DFT results

Formula  System  Theory  Remark  Result
diamond(111) bearing one H atom on each of its top C atoms  etch step (*C)2CH2 → the surface without it + CH2(g) (CH2 leaving; once the site has reacted with 1 H2), 0.88 nm² supercell  r2SCAN+rVV10  -  zero-point correction to the activation barrier -0.30 eV; zero-point correction to the reaction energy (to the separated products) -0.40 eV
H-covered Ge(001)-2×1  reaction GeH3SiH3(g) + H* → GeH3* + SiH4(g) (exchange with a surface group; the molecule's Ge atom gives one of its own H atoms to the leaving group, and takes the surface's) at a surface Ge atom, surface cell area 2.56 nm²  r2SCAN+rVV10  the saddle covers only part of the step  zero-point correction to the activation barrier (from the adsorbed state) -0.05 eV; zero-point correction to the transition-state energy (relative to the separated reactants) -0.02 eV